DFT results

Li2TiS3 (Fddd) by r²SCAN => magnetic moment per atom 0.00 μ_B/atom
rhombohedral FeSc(BO₃)₂ (R3̄, #148) by r²SCAN+U => magnetic moment per atom 0.00 μ_B/atom
monoclinic Hf₅Se₈ (C2/m, #12) by r²SCAN+rVV10 => cell volume per atom 23.1 A^3/atom
cubic Ti₃TaN₄ (Pm3̄m, #221) by GGA-PBEsol => bulk modulus K 318 GPa